Computed values

Calculations on strontium cerium oxide (SrCeO3) (space group P3m1) (-1% biaxial strain parallel to (0001)) with PBEsol0 yield a computed band gap of 4.3 eV. Calculations on TiNb4Ru5 (space group P4/mmm) with LDA yield a density of states within about 0.2 eV of the Fermi level of 1.005 states/eV per atom.